Be16SbTe15 in I-43m by r2SCAN => lattice parameter a 11.31 Å